Calculated properties

Formula  Symmetry  System  Functional  Remark  Result
F interstitial in 1:1:2 (In:Ga:Zn) amorphous In-Ga-Zn oxide  -  site where it relaxes to a fluoride ion in the -1 charge state, F coordinated to Ga (1.91 Å) and In (2.22 Å), Fermi level at the CBM, relative to ½F$_2$  HSE06 (relaxed in HSE06)  a learned potential made the glass; not checked against measurements; one site in one model; includes a lasting rearrangement of the glass  E$_f$ (q = -1) -3.27 eV
amorphous SiO$_2$ with 4.1 OH/nm²  -  band of the Si-O stretch of OH bonded to Si (the lower in wavenumber of 2 such; 2 modes per cell) at the reacting site after the step O-H* + Si(nPr)(OMe)3 → O-Si(OMe)3* + C3H8, slab model with a cell area of 1.5 nm²  DFT-PBEsol  such values missed their lab check in r2SCAN+rVV10; one small patch, and a learned potential made the glass; the product may have lower forms  harmonic band position averaged over modes with intensities as weights 929 cm⁻¹
cubic C  Fd$\bar{3}$m, #227  monovacancy adjacent to a substitutional Be atom, charge -2, spin 1, about C3v symmetry, nucleus: Be with 3 C at 1.73 Å, part of the defect, 2.32 Å from the atom with the most spin  DFT-HSE06  -  ⁹Be hyperfine tensor principal value of least absolute size 5.58 MHz; middle in absolute value of the three ⁹Be principal hyperfine couplings 6.28 MHz; principal ⁹Be hyperfine coupling largest in magnitude 6.28 MHz
orthorhombic (Pca2_1) ZrO$_2$(001) ferroelectric capacitor with Ti-terminated TiN(111) electrodes at zero bias  -  8 cation planes thick, rock-salt TiN strained to fit the film, abrupt single-domain model, polarization counted from cubic fluorite, with 1 O removed for each outermost cation at its top interface, polarized away from the top interface  r2SCAN+rVV10  not checked against measurements; includes any change in the interface's reconstruction  reduction energy of the stoichiometric interface (relative to O$_2$ at 0 K, uncorrected) 5.69 eV per O removed
trigonal Ni$_2$Al$_3$  P$\bar{3}$m1, #164  Be diffusing by the vacancy mechanism, substitutional on the Ni site, paired with V_Ni  optB86b-vdW on r2SCAN geometries  the same calculation in r2SCAN missed its lab check; the whole cell distorts, so it may depend on the cell's size; an upper bound  extrinsic diffusion activation energy (fixed vacancy concentration) 2.38 eV
tetragonal SrTiO$_3$  I4/mcm, #140  Cr incorporated on the Ti sublattice, charge 0, spin 1, about C1 symmetry, nucleus: Cr with 6 O at 1.80 to 2.01 Å, part of the defect and with the most spin  DD-PBE0 on HSE06 geometries  some of the distortion may be the host's own  atomic spin population (Voronoi partitioning) 1.895 electrons
AlN (P63mc) with Se on 1.39% of the N sites (6.7×10²⁰ cm⁻³)  -  periodic array of neutral dopants, at the undoped r2SCAN lattice, site symmetry m, no spin-orbit coupling  DFT-r2SCAN  not checked against measurements  VBM shift upon doping, with host-core alignment 0.026 eV; unfolded spectral weight of the valence band maximum 76 %; VBM weight on Se 7.4 %; E$_v$(minority spin) − E$_v$(majority spin) 0.009 eV; doping-induced conduction band edge shift (aligned at the host cores) 0.026 eV; remaining spectral weight at the bottom of the conduction band 83 %
the aqueous cleavage of the Al-As bond of AlCl2(H2O)-AsH2 (a cluster model of AlAs) by HF  -  3 further explicit waters, etchant at 1 mol/L, direct path with no adduct  ωB97M-V/SMD//B3LYP-D4  this method missed its lab check; the metal has fewer neighbors than in many solids, so may react far more easily than its film; the metal may hold too few waters; ωB97M-V's barriers on metals are below measured ones  gas-phase electronic component of the free-energy barrier at 25 °C 78.1 kJ/mol; continuum solvation correction ΔΔG_solv to the free-energy barrier at 25 °C 0.6 kJ/mol; zero-point component ΔE$_{ZPE}$ of the Gibbs activation energy at 25 °C -8.1 kJ/mol; thermal enthalpy component of the free energy barrier at 25 °C 1.8 kJ/mol; −TΔ‡S (25 °C) -5.1 kJ/mol
amorphous In-Ga-Zn-O (In:Ga:Zn = 2:1:3)  -  O atom (bonded to 3 In and 1 Zn; 3.84 Å from the defect) at interstitial H (charge -1; as H on metal; nearest metals Zn at 1.7 Å, Zn at 1.9 Å, Zn at 2.5 Å, Zn at 2.8 Å and Zn at 3.1 Å)  DFT-r2SCAN  not checked against measurements; a learned potential made the glass; usually not the lowest form at this charge; includes a lasting rearrangement of the glass; without the cell's charged background, about 0.2 eV higher per unit of positive charge; with the core hole its sign may differ  ΔE$_B$(O 1s, initial state) with respect to the pristine-film O average -0.35 eV; ΔE$_B$(O 1s, initial state) with respect to the same site in the defect-free cell -0.16 eV
β-Ga$_2$O$_3$  C2/m, #12  Ti incorporated on the Ga sublattice adjacent to Ge incorporated on the Ga sublattice, charge +1, spin 1/2, on the Ga site with 4 O at a mean 1.84 Å and the Ga site with 6 O at a mean 2.00 Å, about C1 symmetry, nucleus: Ge with 4 O at 1.75 to 1.77 Å, part of the defect, 3.34 Å from the atom with the most spin  r2SCAN on HSE06 geometries  -  ⁷³Ge quadrupolar coupling constant 19.6 MHz; atomic spin population (Voronoi partitioning) 0.005 electrons
gaseous CClBr  -  name: bromochloromethylene  binary-encounter-Bethe (BEB) theory on G0W0 levels//ωB97X-D3(BJ)  not checked against measurements  total electron-impact ionization cross section at 10 eV 0.0173 Å²; total electron-impact ionization cross section at 12 eV 0.386 Å²; total electron-impact ionization cross section at 15 eV 1.58 Å²; total electron-impact ionization cross section at 20 eV 3.86 Å²; total electron-impact ionization cross section at 30 eV 6.86 Å²; total electron-impact ionization cross section at 50 eV 9.12 Å²
wurtzite AlN  P63mc  Co on Al's site, charge -2, spin 1, about C1 symmetry, nucleus: Al with 4 N at 1.88 to 1.89 Å, 5.02 Å from the atom with the most spin  DFT-HSE06  the isotropic part lacks core polarization  smallest-magnitude principal value of the ²⁷Al hyperfine tensor 2.47 MHz; intermediate-magnitude principal value of the ²⁷Al hyperfine tensor 2.48 MHz; largest-magnitude principal value of the ²⁷Al hyperfine tensor 3.54 MHz
amorphous InGaZnO4 with 6.9 OH per nm²  -  surface Ga atom (bonded to 4 O, and to Cl of the adsorbate; 2.3 Å below the adsorbate-free surface's top heavy atom) beside the adsorbed product of the step O-H* + O-ZrCl3* → (O)2ZrCl2* + HCl (earlier: ZrCl4 binds at O-H and loses Cl as HCl), coverage 0.86 per nm²  r2SCAN on r2SCAN+rVV10 geometries  one small patch, and a learned potential made the glass; the surface is metastable, as it has a lower form; the product may have lower forms  ground-state partial charge on Ga from Bader analysis 1.91 e; final-state Bader charge of Ga, including the core-hole charge 2.27 e
amorphous In-Ga-Zn-O (In:Ga:Zn = 2:3:1)  -  Zn atom (bonded to 3 O and 1 H; to 4 O without the defect; 1.66 Å from the defect) at an O vacancy holding one H (charge -1; as H on metal; the missing O was bonded to 1 In, 1 Ga and 2 Zn; nearest metals Zn at 1.8 Å, Zn at 1.9 Å, Ga at 2.1 Å, In at 2.4 Å and In at 3.4 Å)  HSE06 on r2SCAN geometries  such values missed their lab check; a learned potential made the glass; metals trap two of the electrons, and in HSE06 such forms are almost never as stable as charge +1  ⁶⁷Zn NMR quadrupolar coupling parameter C_Q 19.2 MHz
In-Zn-O in the amorphous phase (In:Zn at. ratio 1:3)  -  Zn atom (bonded to 4 O; 1.51 Å from the defect) at an O vacancy (charge +2; the missing O was bonded to 4 Zn; nearest metals Zn at 1.5 Å, Zn at 1.9 Å, Zn at 2.8 Å, Zn at 2.9 Å and Zn at 3.0 Å)  HSE06 on r2SCAN geometries  such values missed their lab check; a learned potential made the glass; includes a lasting rearrangement of the glass  ⁶⁷Zn NMR quadrupolar coupling parameter C_Q 27.7 MHz
gas-phase ligand exchange Mo(CH2CHCH2)Cp(CO)2 + Al(CH3)3 → Mo(CH3)Cp(CO)2 + Al(CH2CHCH2)(CH3)2  -  -  ωB97X-D3(BJ)  -  d(Mo-C) for the reacting bond of reactant 1 2.20 Å; Mayer's bond order for the reacting molybdenum-carbon bond in the first-listed reactant 1.98; q(Mo) (Hirshfeld, reactant 1) 0.38 e; bond distance d(Al–C) (reactant 2, reacting bond) 1.96 Å; Mayer bond order of the reacting Al-C bond in the second reactant 1.05; Hirshfeld (stockholder) charge of aluminum in the second reactant 0.59 e
In-Ga-O in the amorphous phase (In:Ga at. ratio 2:1)  -  O atom (bonded to 2 In and 2 Ga; to 1 In and 2 Ga without the defect; 2.94 Å from the defect) at an O vacancy holding one H (charge +1; as H on metal; the missing O was bonded to 2 In and 2 Ga; nearest metals Ga at 1.8 Å, Ga at 2.6 Å, In at 2.7 Å, Ga at 3.5 Å and Ga at 3.5 Å)  LAK on r2SCAN geometries  such values missed their lab check; a learned potential made the glass; includes a lasting rearrangement of the glass  ¹⁷O NMR quadrupolar coupling parameter C_Q -1.99 MHz
gas-phase ligand-exchange reaction MoBr$_4$ + SiH$_2$I$_2$ → MoBr$_3$I + SiH$_2$BrI  -  -  ωB97M-V//ωB97X-D3(BJ)  not checked against measurements  heat of reaction ΔH at 298 K -9.1 kJ/mol; Gibbs free energy of the products relative to the reactants at 100 °C and 1 bar -14.8 kJ/mol; Gibbs free energy of the products relative to the reactants at 200 °C and 1 bar -16.4 kJ/mol; Gibbs free energy of the products relative to the reactants at 300 °C and 1 bar -17.9 kJ/mol; Gibbs free energy of the products relative to the reactants at 400 °C and 1 bar -19.5 kJ/mol
Mo(110)-(2×1) with 0.5 ML of O in threefold hollow sites  -  Cl atom (bonded to W, and to 2 Mo of the surface) of intact adsorbed WCl5, surface concentration Γ = 0.89 nm⁻²  r2SCAN ΔSCF on r2SCAN+rVV10 geometries  not checked against measurements; partly dissociated, with a bond stretched by over 18%; at best metastable, as a reacted form is lower; may include a change of magnetic state  ΔBE(Cl 2p3/2) vs. Cl bonded to H in HCl(g) (adsorbate-free surface work function Φ added) -3.63 eV; Cl 2p3/2 BE shift due to final-state effects, referenced to Cl bound to H in HCl vapor (WF of the adsorbate-free surface added to the BE) -4.26 eV
amorphous In-Ga-Zn-O (In:Ga:Zn = 3:1:2)  -  O atom (neighbours Zn at 2.01 Å (which has 4 O), In at 2.09 Å (5 O), In at 2.14 Å (6 O)), quenched structure 7, no defects, broadening of 1 eV, energy axis shifted so the ZnO peak matches experiment  LAK with a full core hole on r2SCAN geometries  such values missed their lab check; a learned potential made the glass  oxygen K-edge XAS onset (0.25 Mb cross-section threshold) 530.89 eV; E$_{centroid}$ (O K-edge XAS, 528–548 eV) 538.17 eV; position of the 1st of 3 absorption peaks at the O K edge 533.7 eV; O K-edge absorption peak energy (2nd of 3 peaks) 537.6 eV; energy position of peak 3 of 3 in the O K-edge absorption spectrum 542.5 eV
H/Si(110) (initially one H atop each surface Si) with 2.4 × 10¹⁴ cm⁻² of added HCl  -  recoil ejection of H from the surface, outward normal impulse on an outermost hydrogen atom bound to 1 surface silicon atom, recoil energy 4.033 eV, one trajectory in a 1.25 nm² simulation cell at 0 K  r2SCAN molecular dynamics  -  magnetic moment from the spin density inside the H's atomic spheres at a simulation time of 2.03 fs 0.00 Bohr magnetons; magnetic moment from the spin density inside the H's atomic spheres at a simulation time of 4.58 fs 0.00 Bohr magnetons; magnetic moment from the spin density inside the H's atomic spheres at a simulation time of 8.29 fs 0.31 Bohr magnetons; magnetic moment from the spin density inside the H's atomic spheres at a simulation time of 13.4 fs 0.35 Bohr magnetons
monoclinic HfO2  P21/c  W on Hf's site next to interstitial H, net spin 1 μB at charge -2 and 0 μB at charge -3  HISS  the host also self-traps holes; such values missed their lab check  vertical transition energy for radiative hole capture, initial charge state -3 5.03 eV
In-Ga-O in the amorphous phase (In:Ga at. ratio 1:5)  -  Ga atom (with a share of the trapped electrons; neighbours O at 1.90, 1.91 and 1.92 Å; H at 2.17 Å; nearest metal Ga at 2.38 Å; 1.44 Å from the defect) at an O vacancy holding one H (charge -1; as H on metal; the missing O was bonded to 1 In and 2 Ga; nearest metals Ga at 1.4 Å, Ga at 1.6 Å, In at 2.4 Å, Ga at 2.8 Å and Ga at 3.4 Å)  LAK on r2SCAN geometries  such values missed their lab check; a learned potential made the glass; metals trap two of the electrons, and in HSE06 such forms are almost never as stable as charge +1  ⁷¹Ga quadrupole coupling constant (C_Q) -28.8 MHz; η$_Q$ 0.30
the gas-phase abstraction Ir(EtCp)(CO)2 + CH3 → Ir(cyclo[C(CHCH3)CHCHCHCH])(CO)2 + CH4  -  -  ωB97M-V//ωB97X-D3(BJ)  this method missed its lab check on activation energies  activation enthalpy ΔH‡ at 298 K for the doublet pathway from isolated reactants 36.5 kJ/mol
Hf$_2$Si$_2$O$_5$N$_2$ (amorphous)  -  reaction Si-O + NH3 → Si-NH2 + H-O of one molecule with one Si-O bond, one Si–O site (1.59 Å) chosen for a low transition state, Si attacked and bonded to 3 O and 1 N, O leaving and bonded to 1 Si and 1 Hf at 132° to the bond  transition-state theory on r2SCAN+rVV10  not checked against measurements; a learned potential made the glass; other bonds change too; the search is unsure in glasses with a metal; the highest of 3 saddles; includes the molecule's move from another atom, where it may react more easily; rough, as the saddle's unstable mode wasn't resolved; no tunnelling or back reaction  log10 of the rate constant in s⁻¹ from the pre-reaction complex at 400 °C -1.7; log10 of the rate constant in s⁻¹ from the pre-reaction complex at 900 °C 4.3
dissociation of adsorbed RuO$_4$ into adsorbed RuO$_3$ and O on the H-covered, Al-terminated RuAl(100) surface (16.7 H nm⁻²)  -  periodic surface cell of 1.07 square nanometres  RPBE//rev-vdW-DF2  the saddle has no imaginary mode on a rigid slab; the surface itself rearranges; the layer rearranges into a higher form than its reference, and a lower one may exist  TS energy vs. gas-phase reactant -4.47 eV; transition-state energy relative to that on the clean surface, both referenced to the gas phase 1.04 eV
bare ZrN(100)  -  ordered monolayer of the thiol C10H5F17S (R-SH → RS* + ½ H2, R = 1H,1H,2H,2H-perfluorodecyl), 3.18 molecules per nm², 2 per cell  rev-vdW-DF2  -  number of gauche torsions along the tails, N$_g$ 0 per cell; average number of bonds to the surface 2 per molecule; average adsorbate–substrate bond length d(S–Zr) 2.74 Å
aqueous conversion of [WOF(OH)3]⁻ (trigonal bipyramidal, doublet) to [WOF(OH)3(H2O)]⁻ (octahedral, doublet)  -  stoichiometry completed with H₂O(l)  ωB97M-V/SMD//B3LYP-D4 with 12 explicit outer waters and a learned potential's vibrations  not checked against measurements; unsure by about 10 kJ/mol  standard Gibbs energy difference (products − reactants) at 25 °C 13.0 kJ/mol
Zn and Sn co-doped wurtzite AlN (4.17% and 4.17% of cation sites, respectively)  -  unstressed, one Al$_{44}$Zn$_2$Sn$_2$N$_{48}$ SQS, uniform polarity inversion across the flat-layer hexagonal state  DFT-r2SCAN  not checked against measurements  polarisation switching barrier 258.0 meV per formula unit; energy of the polarization-reversed state with respect to the starting state, for a fixed dopant arrangement 3.2 meV per formula unit; spontaneous polarization P$_s$ (half the switched charge along c) 133.4 μC/cm2
gaseous Co(CO)2(thf)  -  name: dicarbonyl(tetrahydrofuran)cobalt  ωB97M-V//ωB97X-D3(BJ)  not checked against measurements; a ground state's spin is unsure  EA_ad (anion is a loosely bound fragment complex) 0.26 eV
amorphous In-Ga-Zn-O (In:Ga:Zn = 2:1:2)  -  Zn atom (bonded to 4 O at 1.88 to 2.04 Å), melt-quench model no. 5, without defects  DFT-r2SCAN  such values missed their lab check; a learned potential made the glass  ⁶⁷Zn NMR quadrupolar coupling parameter C_Q 32.9 MHz; η$_Q$ 0.55
Ge(100)-(2×1), with one H on each dimer atom, after adsorbing 12.5 O per nm²  -  removal of one surface atom as Ge(g), 1.28 nm² cell  r2SCAN+rVV10  not checked against measurements; a rebuilt layer, which a real surface needn't reach; an upper bound  E$_{rem}$, lowest value among the sites found, any ligands sourced from the surface 6.06 eV